Calculated properties

According to rev-vdW-DF2, H* on Al-terminated Al$_3$Ti(110) with CH$_3$CH(CH$_3$)O* preadsorbed at a coverage of 3.6 nm⁻² (A = 1.4 nm²) has a shortest bond from adsorbate H to surface Al of 1.80 Å and a shortest bond from adsorbate H to surface Ti of 1.88 Å.